Compound, Symmetry, Method, Remark, Result, expt.
CdZn2Se3, Cc, DFT-r2SCAN, -, lattice thermal conductivity along a at 300 K by the Boltzmann equation in r2SCAN 6.56 W/(m K); lattice thermal conductivity along b at 300 K by the Boltzmann equation in r2SCAN 5.72 W/(m K); lattice thermal conductivity along c at 300 K by the Boltzmann equation in r2SCAN 6.23 W/(m K); free path beyond which half of the heat is carried at 300 K by the Boltzmann equation in r2SCAN 159.2 nm; mean lattice thermal conductivity with one isotope of each element at 300 K by the Boltzmann equation in r2SCAN 6.29 W/(m K); share of the heat-carrying phonons' scattering that is by four-phonon collisions at 300 K by the Boltzmann equation in r2SCAN 13.8 %, -
BiScO3, C2/c, r²SCAN+rVV10, -, lattice thermal conductivity along a at 300 K by the Boltzmann equation in r2SCAN 2.50 W/(m K); lattice thermal conductivity along b at 300 K by the Boltzmann equation in r2SCAN 2.23 W/(m K); lattice thermal conductivity along c at 300 K by the Boltzmann equation in r2SCAN 2.20 W/(m K); free path beyond which half of the heat is carried at 300 K by the Boltzmann equation in r2SCAN 8.5 nm; mean lattice thermal conductivity with one isotope of each element at 300 K by the Boltzmann equation in r2SCAN 2.36 W/(m K); share of the heat-carrying phonons' scattering that is by four-phonon collisions at 300 K by the Boltzmann equation in r2SCAN 19.2 %, -
ScSbTe3, Pnma, r²SCAN+rVV10, -, lattice thermal conductivity along a at 300 K by the Boltzmann equation in r2SCAN 0.78 W/(m K); lattice thermal conductivity along b at 300 K by the Boltzmann equation in r2SCAN 2.17 W/(m K); lattice thermal conductivity along c at 300 K by the Boltzmann equation in r2SCAN 0.44 W/(m K); free path beyond which half of the heat is carried at 300 K by the Boltzmann equation in r2SCAN 13.7 nm; mean lattice thermal conductivity with one isotope of each element at 300 K by the Boltzmann equation in r2SCAN 1.14 W/(m K); share of the heat-carrying phonons' scattering that is by four-phonon collisions at 300 K by the Boltzmann equation in r2SCAN 12.8 %, -
LiBO2, I-42d, DFT-r2SCAN, -, lattice thermal conductivity along a at 300 K by the Boltzmann equation in r2SCAN 34.58 W/(m K); lattice thermal conductivity along b at 300 K by the Boltzmann equation in r2SCAN 34.58 W/(m K); lattice thermal conductivity along c at 300 K by the Boltzmann equation in r2SCAN 37.73 W/(m K); free path beyond which half of the heat is carried at 300 K by the Boltzmann equation in r2SCAN 71.4 nm; mean lattice thermal conductivity with one isotope of each element at 300 K by the Boltzmann equation in r2SCAN 36.85 W/(m K); share of the heat-carrying phonons' scattering that is by four-phonon collisions at 300 K by the Boltzmann equation in r2SCAN 3.9 %, -
CeTh3O8, R-3m, DFT-r2SCAN, -, lattice thermal conductivity along a at 300 K by the Boltzmann equation in r2SCAN 10.45 W/(m K); lattice thermal conductivity along b at 300 K by the Boltzmann equation in r2SCAN 10.45 W/(m K); lattice thermal conductivity along c at 300 K by the Boltzmann equation in r2SCAN 9.32 W/(m K); free path beyond which half of the heat is carried at 300 K by the Boltzmann equation in r2SCAN 22.7 nm; mean lattice thermal conductivity with one isotope of each element at 300 K by the Boltzmann equation in r2SCAN 10.08 W/(m K); share of the heat-carrying phonons' scattering that is by four-phonon collisions at 300 K by the Boltzmann equation in r2SCAN 3.8 %, -
Ba3Zr2O7, I4/mmm, DFT-r2SCAN, -, lattice thermal conductivity along a at 300 K by the Boltzmann equation in r2SCAN 3.86 W/(m K); lattice thermal conductivity along b at 300 K by the Boltzmann equation in r2SCAN 3.86 W/(m K); lattice thermal conductivity along c at 300 K by the Boltzmann equation in r2SCAN 2.06 W/(m K); free path beyond which half of the heat is carried at 300 K by the Boltzmann equation in r2SCAN 4.4 nm; mean lattice thermal conductivity with one isotope of each element at 300 K by the Boltzmann equation in r2SCAN 3.27 W/(m K); share of the heat-carrying phonons' scattering that is by four-phonon collisions at 300 K by the Boltzmann equation in r2SCAN 19.4 %, -
CuInSeS, I212121, DFT-r2SCAN, -, lattice thermal conductivity along a at 300 K by the Boltzmann equation in r2SCAN 6.37 W/(m K); lattice thermal conductivity along b at 300 K by the Boltzmann equation in r2SCAN 6.34 W/(m K); lattice thermal conductivity along c at 300 K by the Boltzmann equation in r2SCAN 6.08 W/(m K); free path beyond which half of the heat is carried at 300 K by the Boltzmann equation in r2SCAN 185.9 nm; mean lattice thermal conductivity with one isotope of each element at 300 K by the Boltzmann equation in r2SCAN 6.30 W/(m K); share of the heat-carrying phonons' scattering that is by four-phonon collisions at 300 K by the Boltzmann equation in r2SCAN 18.0 %, -
GaAlO3, R32, DFT-r2SCAN, -, lattice thermal conductivity along a at 300 K by the Boltzmann equation in r2SCAN 14.28 W/(m K); lattice thermal conductivity along b at 300 K by the Boltzmann equation in r2SCAN 14.28 W/(m K); lattice thermal conductivity along c at 300 K by the Boltzmann equation in r2SCAN 15.73 W/(m K); free path beyond which half of the heat is carried at 300 K by the Boltzmann equation in r2SCAN 63.3 nm; mean lattice thermal conductivity with one isotope of each element at 300 K by the Boltzmann equation in r2SCAN 14.87 W/(m K); share of the heat-carrying phonons' scattering that is by four-phonon collisions at 300 K by the Boltzmann equation in r2SCAN 3.2 %, -
BeCdSn2As4, I-4, DFT-r2SCAN, -, lattice thermal conductivity along a at 300 K by the Boltzmann equation in r2SCAN 12.91 W/(m K); lattice thermal conductivity along b at 300 K by the Boltzmann equation in r2SCAN 12.91 W/(m K); lattice thermal conductivity along c at 300 K by the Boltzmann equation in r2SCAN 11.03 W/(m K); free path beyond which half of the heat is carried at 300 K by the Boltzmann equation in r2SCAN 193.1 nm; mean lattice thermal conductivity with one isotope of each element at 300 K by the Boltzmann equation in r2SCAN 12.77 W/(m K); share of the heat-carrying phonons' scattering that is by four-phonon collisions at 300 K by the Boltzmann equation in r2SCAN 13.2 %, -
CuCd2GaTe4, I-42m, r²SCAN+rVV10, -, lattice thermal conductivity along a at 300 K by the Boltzmann equation in r2SCAN 4.53 W/(m K); lattice thermal conductivity along b at 300 K by the Boltzmann equation in r2SCAN 4.53 W/(m K); lattice thermal conductivity along c at 300 K by the Boltzmann equation in r2SCAN 3.80 W/(m K); free path beyond which half of the heat is carried at 300 K by the Boltzmann equation in r2SCAN 94.3 nm; mean lattice thermal conductivity with one isotope of each element at 300 K by the Boltzmann equation in r2SCAN 4.34 W/(m K); share of the heat-carrying phonons' scattering that is by four-phonon collisions at 300 K by the Boltzmann equation in r2SCAN 19.0 %, -
spinel ZnMn2O4, -, DFT-r2SCAN, without scattering by spins, lattice thermal conductivity along a at 300 K by the Boltzmann equation in r2SCAN 20.09 W/(m K); lattice thermal conductivity along b at 300 K by the Boltzmann equation in r2SCAN 20.09 W/(m K); lattice thermal conductivity along c at 300 K by the Boltzmann equation in r2SCAN 12.27 W/(m K); mean lattice thermal conductivity with one isotope of each element at 300 K by the Boltzmann equation in r2SCAN 17.67 W/(m K); lattice thermal conductivity in its best direction at 300 K by the Boltzmann equation in r2SCAN 20.09 W/(m K), -
Mg2PN3, Cmc21, DFT-r2SCAN, -, lattice thermal conductivity along a at 300 K by the Boltzmann equation in r2SCAN 22.60 W/(m K); lattice thermal conductivity along b at 300 K by the Boltzmann equation in r2SCAN 28.67 W/(m K); lattice thermal conductivity along c at 300 K by the Boltzmann equation in r2SCAN 31.63 W/(m K); free path beyond which half of the heat is carried at 300 K by the Boltzmann equation in r2SCAN 104.2 nm; mean lattice thermal conductivity with one isotope of each element at 300 K by the Boltzmann equation in r2SCAN 28.33 W/(m K); share of the heat-carrying phonons' scattering that is by four-phonon collisions at 300 K by the Boltzmann equation in r2SCAN 6.0 %, -
chalcopyrite BeSiP2, -, DFT-r2SCAN, -, lattice thermal conductivity along a at 300 K by the Boltzmann equation in r2SCAN 124.00 W/(m K); lattice thermal conductivity along b at 300 K by the Boltzmann equation in r2SCAN 124.00 W/(m K); lattice thermal conductivity along c at 300 K by the Boltzmann equation in r2SCAN 131.02 W/(m K); free path beyond which half of the heat is carried at 300 K by the Boltzmann equation in r2SCAN 639.0 nm; mean lattice thermal conductivity with one isotope of each element at 300 K by the Boltzmann equation in r2SCAN 128.64 W/(m K); share of the heat-carrying phonons' scattering that is by four-phonon collisions at 300 K by the Boltzmann equation in r2SCAN 5.1 %, -
Cd2SnGeP4, I-4, DFT-r2SCAN, -, lattice thermal conductivity along a at 300 K by the Boltzmann equation in r2SCAN 13.96 W/(m K); lattice thermal conductivity along b at 300 K by the Boltzmann equation in r2SCAN 13.96 W/(m K); lattice thermal conductivity along c at 300 K by the Boltzmann equation in r2SCAN 12.96 W/(m K); free path beyond which half of the heat is carried at 300 K by the Boltzmann equation in r2SCAN 331.8 nm; mean lattice thermal conductivity with one isotope of each element at 300 K by the Boltzmann equation in r2SCAN 14.23 W/(m K); share of the heat-carrying phonons' scattering that is by four-phonon collisions at 300 K by the Boltzmann equation in r2SCAN 14.8 %, -
ferroelectric LiNbO3, R3c, DFT-r2SCAN, -, lattice thermal conductivity along a at 300 K by the Boltzmann equation in r2SCAN 4.12 W/(m K); lattice thermal conductivity along b at 300 K by the Boltzmann equation in r2SCAN 4.12 W/(m K); lattice thermal conductivity along c at 300 K by the Boltzmann equation in r2SCAN 5.52 W/(m K); free path beyond which half of the heat is carried at 300 K by the Boltzmann equation in r2SCAN 13.6 nm; mean lattice thermal conductivity with one isotope of each element at 300 K by the Boltzmann equation in r2SCAN 4.60 W/(m K); share of the heat-carrying phonons' scattering that is by four-phonon collisions at 300 K by the Boltzmann equation in r2SCAN 7.9 %, "thermal conductivity 4.5 W/(m K) (single crystal, in the basal plane, 300 K), thermal conductivity 4.4 W/(m K) (single crystal, along c, 300 K)"
Ca2GeO4, P21/c, DFT-r2SCAN, -, lattice thermal conductivity along a at 300 K by the Boltzmann equation in r2SCAN 2.03 W/(m K); lattice thermal conductivity along b at 300 K by the Boltzmann equation in r2SCAN 2.47 W/(m K); lattice thermal conductivity along c at 300 K by the Boltzmann equation in r2SCAN 2.14 W/(m K); free path beyond which half of the heat is carried at 300 K by the Boltzmann equation in r2SCAN 7.8 nm; mean lattice thermal conductivity with one isotope of each element at 300 K by the Boltzmann equation in r2SCAN 2.22 W/(m K); share of the heat-carrying phonons' scattering that is by four-phonon collisions at 300 K by the Boltzmann equation in r2SCAN 17.5 %, "Ca2GeO4 (cunyite, Pnma): thermal conductivity 0.03 W/(cm K) (298 K, Cr4+-doped laser crystal)"